DFT results

r²SCAN gives BaAuGe2 (Cmcm) a shear modulus of 30.0 GPa, a Young's modulus of 77.4 GPa, a Poisson ratio of 0.29, a density of 8.04 g/cm³, a hydrostatic bulk modulus of 60.8 GPa and a universal anisotropy index of 0.43. r2SCAN+rVV10 predicts that monoclinic (NO2)BF4 (P21/c) has a shear modulus of 10.0 GPa, a Young's modulus of 26.0 GPa, a Poisson ratio of 0.30, a density of 2.34 g/cm³, a hydrostatic bulk modulus of 19.8 GPa and a universal anisotropy index of 1.3. r²SCAN predicts that rhombohedral Ta2V3Si (R-3m) has a shear modulus of 86.1 GPa, a Young's modulus of 227 GPa, a Poisson ratio of 0.32, a density of 10.3 g/cm³, a hydrostatic bulk modulus of 204 GPa and a universal anisotropy index of 0.39. r²SCAN gives orthorhombic Na2CdCl4 (Pbam) a shear modulus of 12.3 GPa, a Young's modulus of 32.2 GPa, a Poisson ratio of 0.31, a density of 3.02 g/cm³, a hydrostatic bulk modulus of 28.6 GPa and a universal anisotropy index of 0.30. r²SCAN gives rhombohedral La3Ni8In (R3m) a shear modulus of 35.0 GPa, a Young's modulus of 95.5 GPa, a Poisson ratio of 0.36, a density of 8.83 g/cm³, a hydrostatic bulk modulus of 117 GPa and a universal anisotropy index of 0.31. r2SCAN+rVV10 predicts that orthorhombic HfP2S7 (Fddd) has a shear modulus of 14.9 GPa, a Young's modulus of 35.7 GPa, a Poisson ratio of 0.20, a density of 3.25 g/cm³, a hydrostatic bulk modulus of 18.1 GPa and a universal anisotropy index of 1.3. r2SCAN+rVV10 gives tetragonal Tl2CdSnTe4 (I-42m) a shear modulus of 14.8 GPa, a Young's modulus of 37.5 GPa, a Poisson ratio of 0.27, a density of 7.31 g/cm³, a hydrostatic bulk modulus of 26.3 GPa and a universal anisotropy index of 0.20. r2SCAN+rVV10 predicts that monoclinic C4H6O4Zn (P21/c) has a shear modulus of 5.9 GPa, a Young's modulus of 15.0 GPa, a Poisson ratio of 0.28, a density of 2.05 g/cm³, a hydrostatic bulk modulus of 9.8 GPa and a universal anisotropy index of 2.8. r2SCAN+rVV10 gives orthorhombic La3Te4Br (Pnma) a shear modulus of 29.5 GPa, a Young's modulus of 75.4 GPa, a Poisson ratio of 0.28, a density of 6.46 g/cm³, a hydrostatic bulk modulus of 56.5 GPa and a universal anisotropy index of 0.02. r²SCAN gives HfZr5Si4 (P4/m) a shear modulus of 97.3 GPa, a Young's modulus of 237 GPa, a Poisson ratio of 0.22, a density of 6.67 g/cm³, a hydrostatic bulk modulus of 139 GPa and a universal anisotropy index of 0.29. r²SCAN gives orthorhombic Pd6Cu5Ga (Cmmm) a shear modulus of 56.3 GPa, a Young's modulus of 152 GPa, a Poisson ratio of 0.35, a density of 10.6 g/cm³, a hydrostatic bulk modulus of 174 GPa and a universal anisotropy index of 3.0. r²SCAN predicts that tetragonal CaSe2 (I4/mcm) has a shear modulus of 30.6 GPa, a Young's modulus of 76.5 GPa, a Poisson ratio of 0.25, a density of 4.46 g/cm³, a hydrostatic bulk modulus of 49.9 GPa and a universal anisotropy index of 1.8. r²SCAN predicts that tetragonal ordered Mg0.5Zn0.5Hf0.5Zr0.5 (P4mm) has a shear modulus of 41.6 GPa, a Young's modulus of 107 GPa, a Poisson ratio of 0.28, a density of 7.39 g/cm³, a hydrostatic bulk modulus of 81.2 GPa and a universal anisotropy index of 1.5. r²SCAN gives orthorhombic Sc6Ir5Ga (Immm) a shear modulus of 74.2 GPa, a Young's modulus of 193 GPa, a Poisson ratio of 0.30, a density of 10.7 g/cm³, a hydrostatic bulk modulus of 161 GPa and a universal anisotropy index of 0.22. r²SCAN predicts that CaAgO2 (C2/m) has a shear modulus of 47.7 GPa, a Young's modulus of 125 GPa, a Poisson ratio of 0.30, a density of 5.59 g/cm³, a hydrostatic bulk modulus of 105 GPa and a universal anisotropy index of 0.19. r2SCAN+rVV10 gives tetragonal Ba2S (P4/nmm) a shear modulus of 14.3 GPa, a Young's modulus of 35.4 GPa, a Poisson ratio of 0.24, a density of 3.92 g/cm³, a hydrostatic bulk modulus of 21.8 GPa and a universal anisotropy index of 0.36.